r2SCAN+rVV10 gives polar o-HfO₂ with 3.12% of the cations replaced by Ba and 1.56% of the O sites left vacant as compensation ((111) film at -1% biaxial strain, one quasi-random Hf31BaO63 cell, uniform polarization reversal through the tetragonal structure) (remark: not checked against measurements) a ΔE_sw (switching barrier) of 87.2 meV per formula unit, an energy difference between the reversed and initial states at fixed dopant positions of 65.3 meV per formula unit, a c-axis spontaneous polarization, half the polarization change on switching of 50.8 μC cm⁻² and a projection of the spontaneous electric polarisation onto the film normal of 29.9 μC cm⁻².
harmonic transition-state theory on rev-vdW-DF2 gives PO* → O* + P* on Si-terminated NiSi₂(111) (remark: this method missed its lab check on barriers) a base-10 logarithm of the forward reaction rate constant in s⁻¹ at 200 °C of 5.0, a base-10 logarithm of the forward reaction rate constant in s⁻¹ at 300 °C of 6.5, a base-10 logarithm of the forward reaction rate constant in s⁻¹ at 400 °C of 7.5 and a log10 of the reverse rate constant in s⁻¹ at 300 °C, per site at unit coverages of 7.1.
DFT-LDA gives orthorhombic Pca2₁ ZrO₂ with Ce on 6.25% of cation sites, the dopants ordered in consecutive neighbouring cation planes perpendicular to the polar phase's b axis (stress-free, Zr30Ce2O64 cell, uniform polarization reversal with the polar and spacer layers swapping roles) (remark: not checked against measurements) a ΔE_sw (switching barrier) of 28.7 meV per formula unit, an energy difference between the reversed and initial states at fixed dopant positions of -0.2 meV per formula unit and a c-axis spontaneous polarization, half the polarization change on switching of 53.5 μC cm⁻².
HSE06 hybrid DFT gives nitrogen substituting for oxygen in amorphous indium zinc oxide with In:Zn = 5:1 (mean over 3 sites with 2 In + 2 Zn around the defect's anion, Fermi level at the conduction band minimum, against ½N2 and ½O2) (remark: a learned potential made the glass; not checked against measurements, and a related check on crystals missed) a formation energy of the defect in the -1 charge state of 4.58 eV.
ωB97M-V//ωB97X-D3(BJ) gives the gas-phase dissociative electron attachment e⁻ + SnCl3(dmae) → SnCl3⁻ + dmae (dmae: 2-dimethylaminoethoxo) (remark: not checked against measurements) a thermochemical reaction threshold ΔE(0 K) of -0.36 eV.
r2SCAN+rVV10 predicts that an isolated Ru adatom on Cu(100) with 25% Pd in the top layer (remark: not checked against measurements; the added element's arrangement is assumed) has a minimum activation energy for surface diffusion by hopping of 0.801 eV and an exchange-mechanism migration barrier of the adatom at the surface of 0.796 eV.
PBE0-D3(BJ)//ωB97X-D3(BJ) predicts that the gas-phase dissociative electron attachment e⁻ + CHFClBr → CHClBr⁻ + F (remark: not checked against measurements) has a thermochemical reaction threshold ΔE(0 K) of 3.12 eV.
r2SCAN meta-GGA gives one added water molecule (whole or as two hydroxyls) in amorphous In-Zn oxide (In:Zn = 1:1) (at a site beside a void where it rests at charge 0 as two hydroxyls, with O bonded to Zn at 1.95 Å, Zn at 2.12 Å, In at 2.15 Å, and O bonded to Zn at 2.01 Å, Zn at 2.14 Å, Zn at 2.23 Å, Fermi level at the conduction band minimum, against water vapour) (remark: a learned potential made the glass; not checked against measurements, and a related check on crystals missed; without dispersion; one site in one model; includes a lasting rearrangement of the glass) a formation energy of the defect in the 0 charge state of -1.03 eV.
detailed balance with unit sticking on optB88-vdW//rev-vdW-DF2 predicts that AlH₃(N(CH₃)₃) adsorbed on Al-terminated RuAl(100) (remark: the same calculation in rev-vdW-DF2 missed its lab check on binding energies) has a log10 of the thermal desorption rate constant k_des in s⁻¹ at 200 °C of -3.0, a log10 of the thermal desorption rate constant k_des in s⁻¹ at 300 °C of 0.7 and a log10 of the thermal desorption rate constant k_des in s⁻¹ at 400 °C of 3.2.
r2SCAN meta-GGA predicts that an O atom (neighbours Ga at 1.98 Å (which has 5 O), Zn at 1.99 Å (4 O), In at 2.08 Å (5 O), In at 2.20 Å (6 O)) in amorphous In-Ga-Zn-O (In:Ga:Zn = 3:1:1) (defect-free, quenched sample 1) (remark: not checked against measurements; a learned potential made the glass) has an initial-state ΔBE(O 1s) vs. the O mean in the defect-free film of -0.20 eV.
PBE0-D3(BJ)//ωB97X-D3(BJ) predicts that gaseous GeH2(PMe3) (name: dihydrido(trimethylphosphine)germanium) (remark: not checked against measurements) has a vertical ionization energy of 7.47 eV and an adiabatic IP of 6.72 eV.
r2SCAN+rVV10 gives initially clean InP(110) after adsorption of 10.9 F atoms per nm² (1.47 nm² cell) (remark: a rebuilt layer, which a real surface needn't reach; this method missed its lab check on level shifts) a vacuum level shift relative to the unmodified surface, referenced to the electrostatic potential deep in the slab of 0.76 eV.
HSE06 on r2SCAN+rVV10 geometries predicts that Al₀.₆₇Sc₀.₃₃N, layered hexagonal, buckling suppressed by constraint, La dopant on 2.08% of cation sites (stress-free, one quasi-random Al31Sc16LaN48 cell) (remark: not checked against measurements) has an E_VBM − E_VBM(wurtzite), aligned at the anions of 1.25 eV and a conduction band edge position relative to the wurtzite conduction band edge, aligned at the anions of -0.67 eV.
HSE06 hybrid DFT gives interstitial Mo (Moᵢ) in baddeleyite-type hafnia (remark: a lower state may be missing; less sure for a partly filled d or f shell; the host's gap may be too narrow; this method missed its lab check) a trap level E_t − E_v (2+/+) of 3.52 eV, a trap depth E_c − E_t (2+/+) of 2.16 eV, a trap level E_t − E_v (+/0) of 4.40 eV and a trap depth E_c − E_t (+/0) of 1.29 eV.
r2SCAN+rVV10//rev-vdW-DF2 predicts that the reaction MoH2(Cp)* → MoH(Cp)* + H* on Mo/N-terminated β-Mo2N(001) (remark: the same calculation in rev-vdW-DF2 missed its lab check) has a transition-state energy relative to the adsorbed reactant of 0.38 eV.
HSE06-D3(BJ)//r2SCAN+rVV10 predicts that the reaction O-H* + Ru(tmm)(CO)3 → O-Ru(CO)3(tmm·H)* (Ru(tmm)(CO)3 = tricarbonyl(trimethylenemethane)ruthenium) at a full inhibitor layer of (dimethylamino)trimethylsilane (bound by SiMe3(NMe2) + H* → SiC3H9* + C2H7N; 3.9 per nm²), less one molecule per cell, on amorphous Ta₂O₅ with 4.7 OH/nm² (1.27 nm² cell) (remark: not checked against measurements; one patch of a glass that a learned potential made; the slab has a lower form) has a transition-state level, with the zero of energy at the separated reactants of 1.38 eV, an activation barrier relative to the adsorbed state of 1.92 eV, an inhibitor-induced shift in transition-state energy (inhibited minus uninhibited surface, each at its best site) of 1.24 eV and a ΔE, separated reactants → adsorbed products of 0.55 eV.
HSE06 hybrid DFT gives a C substitutional on B (C(B)) in hexagonal boron nitride (at the measured lattice, charge 0, spin 1/2, about C3v symmetry, nucleus: B with 3 N at 1.44 to 1.45 Å, 2.49 Å from the atom with the most spin, mean of 6 alike) (remark: in a test radical the isotropic part was over 25% off the all-electron value) a smallest-magnitude ¹¹B A-tensor principal component of 0.96 MHz, a ¹¹B principal hyperfine component A_2 (intermediate in magnitude) of -1.26 MHz, a largest-magnitude principal value of the ¹¹B hyperfine tensor of 5.01 MHz and a core contribution to A_iso(¹¹B) of -3.16 MHz.
HSE06 on r2SCAN geometries predicts that a Zn atom (bonded to 4 O; 3.83 Å from the defect) at an O vacancy (charge +2; the missing O was bonded to 3 In and 1 Zn; nearest metals In at 2.3 Å, In at 2.3 Å, Zn at 2.6 Å, In at 2.6 Å and In at 3.7 Å) in amorphous In-Ga-Zn-O (In:Ga:Zn = 5:1:3) (remark: such values missed their lab check; a learned potential made the glass; the sign means little, as η is near 1) has a ⁶⁷Zn NMR quadrupolar coupling parameter C_Q of 18.5 MHz.
r2SCAN meta-GGA predicts that an O atom (bonded to 3 In; to 4 In without the defect; 3.91 Å from the defect) at an O vacancy (charge +2; the missing O was bonded to 4 In; nearest metals In at 2.2 Å, In at 2.4 Å, In at 2.4 Å, In at 2.7 Å and In at 4.0 Å) in amorphous In2O3 (remark: such values missed their lab check; a learned potential made the glass) has a ¹⁷O QCC (C_Q) of 3.97 MHz and a η_Q of 0.83.
rev-vdW-DF2 gives an ordered monolayer of the thiol C7H8S (R-SH → RS* + ½ H2, R = benzyl) on pristine W(110) (4.72 molecules per nm², 2 per cell) (remark: this kind of calculation missed its lab check) a monolayer thickness (top atom of the uncoated surface to top atom of the molecules, excluding H) of 7.0 Å.
r2SCAN with HSE06 band edges predicts that an Ag substitutional on Sc (Ag(Sc)) in ScAl₇N₈ in Cm (an ordered alloy, in the growth that favours it most, with chemical potentials relative to the elements of 0 eV for Ag and -3.33 eV for Sc) (remark: the host itself is unstable; the chemical potentials are unsure; an unsure finite-size correction; not checked against measurements) has a formation energy E_f of the defect with charge +4 for a Fermi level at the top of the valence band of 3.60 eV and a formation energy E_f of the defect with charge -3 for a Fermi level at the top of the valence band of 16.13 eV.
r2SCAN+rVV10 predicts that benzene adsorbed on TiN(111), with a full layer of NH in the places of the next N (coverage 1.08 per nm², intact) (remark: an idealized termination) has a minimum nonbonded C(ads)···H(surf) distance of 2.71 Å.
ωB97M-V//ωB97X-D3(BJ) predicts that the gas-phase dissociation SiMe2(NEtMe)⁺ → SiMe2 + NEtMe⁺ (rearranged) (remark: not checked against measurements) has a dissociation energy (T = 0 K) of 2.68 eV.
r2SCAN meta-GGA gives an O vacancy near the interface of amorphous Al2O3 on amorphous InGaZnO4 (6.6 Å into the amorphous InGaZnO4 from interface 2, at a site bonded to 2 Ga + 1 In + 1 Zn) (remark: one site in one model; one charge is only metastable; the glass itself may hold the carrier; includes a wider rearrangement of the stack; not converged with the cell's size; a lower structure may be missing; the same calculation in HSE06 missed its lab check) a defect level (+2/+1) above E_V of a-InGaZnO₄ of 1.97 eV and a defect level (+2/0) above E_V of a-InGaZnO₄ of 1.68 eV.